Calculated properties

Li2CaAg4 [#139]
functional: phonons alone in r²SCAN, at 300 K
electron mean free path at 300 K: 16.7 nm

TlBiS4 [#54]
functional: r²SCAN+rVV10
net magnetization: 0.00 μB/atom